{"compound": "short-circuited capacitor of tetragonal P4mm PbTiO₃(001) with O-terminated IrO₂(110) electrodes", "system": "11 cation planes thick, ending in TiO2, rutile IrO2 strained to fit the film, abrupt single-domain model, at the interface that the polarization points away from", "method": "r²SCAN+rVV10", "remark": "not checked against measurements; an electrode reconstructed; the film reconstructed here", "areal density of contacts from the film's O to the electrode's Ir [per nm²]": 5.3, "shortest length of contacts from the film's O to the electrode's Ir [Å]": 1.97, "mean length of contacts from the film's O to the electrode's Ir [Å]": 2.01, "areal density of contacts from the film's Ti to the electrode's O [per nm²]": 4.0, "shortest length of contacts from the film's Ti to the electrode's O [Å]": 2.04, "mean length of contacts from the film's Ti to the electrode's O [Å]": 2.09}